{"compound": "Sr4AgAu3Bi4", "space_group": "P-43m", "method": "BLYP", "formation energy from the elements [eV per atom]": -0.8}